Calculated properties

Calculations on a thin film exposing the (010) face of Al5Mg (about 7 Å thick ({110} on the underlying cubic axes), with In for the outermost Al) with PBE+D4 yield a density of states within about 0.2 eV of the Fermi energy of 0.441 states/eV per atom.
Calculations on Sc6Ga2BAl3N12 (P31m, trigonal) with PBE (remark: doubtful: it includes the strain energy of another functional's geometry) yield an E_mix (ref. Sc2GaAlN4 and Sc2BAlN4, both P3m1) of -19.44 meV/atom.
Calculations on an Ag_{Au} center (next to 2 Au, 3 In and 4 Sn) in SnIn3Au4 (Pmm2, orthorhombic) (25% Ag) with LDA yield a density of states within about 0.4 eV of the Fermi energy of 0.350 states/eV per atom.
With PBE+rVV10L, we obtain for a two-dimensional crystal of NbSSe (P6_3mc, hexagonal) (3 layers) (remark: doubtful: it includes the strain energy of another functional's geometry) a cleaving energy of 0.30 J/m2.
Calculations on Nb2OC (Imm2) with SevenNet-0 (machine-learned potential) yield a volume per atom of 11.5 Å³/atom.
With r2SCANh, we obtain for eitelite MgNa2C2O6 a calculated maximum gap around the Fermi energy of 6.303 eV and a calculated E_gap (HOMO-LUMO) of 6.303 eV.
Calculations on Ge3N4 (I-43d, cubic) with PBEsol yield a lattice parameter a of 6.813 Å.
With PBE, we obtain for NiFeB2 (Amm2, orthorhombic) a magnetic moment per atom of 0.29 μB/atom.